We ran r2SCAN meta-GGA on intermetallic LiPd2Al (I4/mmm, no. 139) and found that its density is 7.65 g/cm³, its energy above competing phases is -42 meV/atom, its cohesive energy is 4.15 eV/atom and its states at Fermi level is 0.27 per eV per atom.
When KMnSb (potassium manganese antimonide) (P4/nmm, no. 129) is calculated with r2SCAN+rVV10, the density is 4.13 g/cm³, the energy above competing phases is -165 meV/atom and the cohesive energy is 2.94 eV/atom.
We ran r2SCAN meta-GGA on Al3Si (aluminum silicide) (Cmmm, no. 65) and found that its density is 2.56 g/cm³, its energy above competing phases is 61 meV/atom, its cohesive energy is 3.80 eV/atom and its states at Fermi level is 0.29 per eV per atom.
When Zn3Mo2O9 (zinc molybdenum oxide) (P2_1/m, no. 11) is calculated with r2SCAN meta-GGA, the density is 4.31 g/cm³, the energy above competing phases is 8 meV/atom and the cohesive energy is 4.87 eV/atom.
When Au6AlP3 (gold aluminum phosphide) (P-4m2, no. 115) is calculated with r2SCAN+rVV10, the density is 10.79 g/cm³, the energy above competing phases is 237 meV/atom, the cohesive energy is 3.68 eV/atom and the states at Fermi level is 0.33 per eV per atom.
When Li5N (lithium nitride) (C2/m, no. 12) is calculated with r2SCAN meta-GGA, the density is 0.83 g/cm³, the energy above competing phases is 70 meV/atom, the cohesive energy is 2.34 eV/atom and the states at Fermi level is 0.18 per eV per atom.
When Cu2Ni7O12 (C2/m) is calculated with r2SCAN+U, the density is 5.76 g/cm³ and the energy above competing phases is 41 meV/atom.
When ordered Ta0.5Nb0.5O2 (P2_1, no. 4) is calculated with r2SCAN meta-GGA, the density is 8.00 g/cm³, the energy above competing phases is 47 meV/atom and the cohesive energy is 7.13 eV/atom.
When NbMnC (P4/nmm) is calculated with r2SCAN meta-GGA, the density is 7.16 g/cm³, the cohesive energy is 6.20 eV/atom and the states at Fermi level is 0.242 per eV per atom.
We ran r2SCAN meta-GGA on PmScSiO5 (P-1) and found that its density is 5.03 g/cm³ and its energy above competing phases is 3 meV/atom.
When AgHg6InSi4O4F24 (C2, no. 5) is calculated with r2SCAN meta-GGA, the density is 7.01 g/cm³, the energy above competing phases is 58 meV/atom and the cohesive energy is 3.81 eV/atom.
When Ga5RuO4 (gallium ruthenium oxide) (P-1, no. 2) is calculated with r2SCAN meta-GGA, the density is 6.89 g/cm³, the energy above competing phases is 112 meV/atom and the cohesive energy is 4.61 eV/atom.
We ran r2SCAN meta-GGA on CsCl-type VMn and found that its density is 6.68 g/cm³, its cohesive energy is 4.17 eV/atom and its states at Fermi level is 0.624 per eV per atom.
We ran LAK on SrCaSi (strontium calcium silicide) (F-43m, no. 216) and found that its density is 2.54 g/cm³ and its energy above competing phases is 54 meV/atom.
When La2CuGaAl6 (P4mm) is calculated with r2SCAN meta-GGA, the density is 4.73 g/cm³, the energy above competing phases is -2 meV/atom, the cohesive energy is 4.11 eV/atom and the states at Fermi level is 0.28 per eV per atom.
When PbF3 (Fm-3m) is calculated with r2SCAN+rVV10, the density is 9.47 g/cm³, the energy above competing phases is 373 meV/atom, the cohesive energy is 3.42 eV/atom and the states at Fermi level is 0.29 per eV per atom.